DFT (r2SCAN) predicts that an As vacancy near the As-terminated GaAs(001)/Al2O3 interface (9.4 Å into the GaAs from interface 1, the upper As-terminated (001) face of GaAs against Al2O3, at a site bonded to 4 Ga, Fermi level at the VBM of GaAs, against grey As) (remark: one site in one model; not checked against measurements) has a formation energy of the defect with charge q = +3 of 3.78 eV, a formation energy of the defect with charge q = +2 of 3.63 eV, a formation energy of the defect with charge q = +1 of 3.18 eV, a formation energy of the defect with charge q = 0 of 3.66 eV and a formation energy of the defect with charge q = -1 of 4.09 eV.
hybrid DFT (HSE06) predicts that a zirconium-for-silicon substitution complexed with a lithium interstitial defect (Zr(Si)–Li(i)) in alpha-quartz silicon(IV) oxide (net spin 0 μB at charge +1 and 1 μB at charge 0) (remark: from an extrapolated curve; such barriers missed their lab check, and real ones can be far lower) has a classical electron trapping barrier from configuration-coordinate potential energy curves, defect charge +1 before capture of 0.05 eV.
r²SCAN on HSE06 geometries gives a rhodium-for-titanium substitution (Rh(Ti)) in tetragonal strontium titanium trioxide (space group I4/mcm, no. 140) (charge +1, spin 1, about C1 symmetry, nucleus: O with 1 Rh at 1.86 Å, 1 Ti at 2.16 Å and 2 Sr at 2.69 Å, 1.86 Å from the atom with the most spin) (remark: some of the distortion may be the host's own) a CQ(¹⁷O) of -3.54 MHz and a spin-up minus spin-down electron count in the atom's Voronoi cell of 0.329 electrons.
DFT-PBEsol predicts that the band of the bend of OH bonded to two Al (the 2nd highest in wavenumber of 4 such; one mode per cell) at the reacting site after the step O-SiMe3* + AlMe3 → O-AlMe2* + SiMe4 (earlier: SiMe3(NMe2) binds at O-H and loses NMe2 as HNMe2) on hydroxylated α-Al2O3(0001) with a bridging OH density of 15.3 nm⁻² (1.4 nm² cell) (remark: such values missed their lab check in r2SCAN+rVV10; the product may have lower forms) has a band position (harmonic approximation) of 842 cm-1.
HSE06 on r²SCAN geometries predicts that an O atom (bonded to 2 In and 1 Ga; 2.80 Å from the defect) at an O vacancy (charge +2; the missing O was bonded to 2 Ga and 1 Zn; nearest metals Zn at 2.2 Å, In at 2.5 Å, Ga at 2.7 Å, Ga at 3.0 Å and Zn at 3.2 Å) in amorphous In-Ga-Zn-O (In:Ga:Zn = 2:3:1) (remark: such values missed their lab check; a learned potential made the glass) has a ¹⁷O quadrupolar coupling constant C_Q of 6.45 MHz.
ωB97M-V/SMD//B3LYP-D4 gives F⁻-induced rupture of the Si-O linkage in the Si(CH2OH)(OH)2-OSiH3 cluster (a model of a low-k film or a silane monolayer) in aqueous solution (3 further explicit waters, etchant at 1 mol/L, associative path) (remark: this method missed its lab check) an overall free-energy barrier ΔG‡ (25 °C, largest climb from the reactants or any earlier minimum) of 54.7 kJ/mol, a log10 of the Eyring rate constant per bond (s⁻¹) at 25 °C and 1 M etchant of 3.2 and a dilute-limit log k at 25 °C (k = second-order Eyring rate constant per bond in M⁻¹ s⁻¹) of 3.2.
rev-vdW-DF2 predicts that the SiHCl3* → SiHCl2* + Cl* step on Si-terminated CoSi2(111) at an N,N'-diisopropylacetamidinate (iPr-amd) precoverage of 1.3 nm⁻² (1.49 nm² cell, iPr-amd: N,N'-diisopropylacetamidinate) (remark: not checked against measurements) has an energy change of the surface reaction, each species adsorbed on its own of -1.01 eV.
LAK on r²SCAN geometries predicts that an O atom (bonded to 1 In and 3 Zn; 3.47 Å from the defect) at an O vacancy (charge 0; the missing O was bonded to 3 Zn; nearest metals Zn at 1.6 Å, Zn at 1.7 Å, Zn at 2.1 Å, Zn at 3.0 Å and Zn at 3.0 Å) in amorphous In-Ga-Zn oxide (In:Ga:Zn = 1:1:4) (remark: such values missed their lab check; a learned potential made the glass) has a ¹⁷O quadrupolar coupling constant C_Q of 2.17 MHz.
transition-state theory on HSE06-D3(BJ) on r²SCAN+rVV10 geometries gives one HF molecule on free-standing graphene with a divacancy whose 4 rim atoms are replaced by N (remark: not checked against measurements; rough, by a factor of ten or more; no tunnelling) a log10 of the permeation rate per pore in s⁻¹ from the gas at 1 bar and 25 °C of -56.6 and a log10 of the permeation rate per pore in s⁻¹ from the gas at 1 bar and 400 °C of -22.6.
DFT-PBEsol gives the band of the bend of OH bonded to two Zr (the highest in wavenumber of 4 such; one mode per cell) at the reacting site after the step O-H* + MoO2Cl2 → O-MoO2Cl* + HCl on (001) facet of monoclinic ZrO2 hydroxylated to 7.5 bridging OH sites per nm² (1.1 nm² cell) (remark: such values missed their lab check in r2SCAN+rVV10; the product may have lower forms) a band position (harmonic approximation) of 1169 cm-1.
r²SCAN+rVV10//rev-vdW-DF2 predicts that the reaction Ni(CO)4* → Ni(CO)3* + CO* on Ni-terminated δ-Ni2Si(100) (axes b < a < c) precovered with 22.9 Ni per nm² (1.05 nm² cell) (remark: the same calculation in rev-vdW-DF2 missed its lab check on clean surfaces' barriers; may include the slab's own magnetism; it may split as it lands; the top lies below the separated reactants or products) has an activation barrier relative to the adsorbed reactant of -0.01 eV.
LAK on r²SCAN geometries gives an H atom (neighbours Ga at 1.62 Å (which has 4 O), Ga at 1.80 Å (3 O); nearest O at 2.52 and 2.63 Å) at an O vacancy holding one H (charge 0; as H on metal; the missing O was bonded to 3 Ga and 1 Zn; nearest metals Ga at 1.6 Å, Ga at 1.9 Å, Ga at 2.0 Å, Zn at 2.6 Å and Ga at 3.5 Å) in amorphous GaZnO_x (Ga/Zn = 5/1) (remark: not checked against measurements; a learned potential made the glass; this form is never the stable one in HSE06) an isotropic hyperfine constant A_iso of ¹H of 113 MHz, a smallest-magnitude principal value of the ¹H hyperfine tensor of 104 MHz, a ¹H A-tensor principal value (middle by absolute value) of 107 MHz and a largest-magnitude principal value of the ¹H hyperfine tensor of 128 MHz.
HSE06 on r²SCAN geometries predicts that a Zn atom (bonded to 4 O; 3.74 Å from the defect) at interstitial H (charge -1; as a hydroxyl; nearest metals Ga at 2.4 Å, Zn at 2.5 Å, In at 2.6 Å, Zn at 2.8 Å and Zn at 2.8 Å) in amorphous In-Ga-Zn-O (In:Ga:Zn = 1:3:2) (remark: such values missed their lab check; a learned potential made the glass; metals trap two of the electrons, and in HSE06 such forms are almost never as stable as charge +1) has a ⁶⁷Zn NQCC (C_Q) of 49.8 MHz.
ωB97X-D3(BJ) predicts that the gas-phase ligand exchange WH2Cp2 + SiH2I2 → WHCp2I + SiH3I has a S(TS) − S(separated reactants) at 298 K and 1 bar on the singlet spin surface of -166.3 J/(mol K) and a ΔZPE‡ (singlet, relative to separated reactants) of 2.6 kJ/mol.
r²SCAN ΔSCF on r²SCAN+rVV10 geometries predicts that an O atom (in C3H7O; bonded to C, and to Ti of the surface) of the adsorbed product of the step Ti(OiPr)4 → Ti(OiPr)3* + OiPr* on pristine TiN(100) (coverage 0.86 per nm²) (remark: not checked against measurements; not fully relaxed in its magnetic state; the product may have lower forms; the hole is probably overscreened in this small cell) has a core-level O 1s binding-energy shift (relative to O bonded to C and Ti in gaseous Ti(OiPr)4, after adding the adsorbate-free surface's work function) of -2.30 eV and a final-state (screening) part of the O 1s shift (relative to O bonded to C and Ti in gaseous Ti(OiPr)4, after adding the adsorbate-free surface's work function) of -1.79 eV.
r²SCAN+rVV10 predicts that Lu-doped wurtzite GaN with Lu on 33.3% of cation sites ((0001) film at -2% biaxial strain, one quasi-random Ga32Lu16N48 cell, uniform polarization reversal through the layered hexagonal structure) has a saddle-point volume per cation site of 25.31 Å3, a (c/a)_TS of 1.640 and a calculated electronic band gap (at the transition state) of 1.98 eV.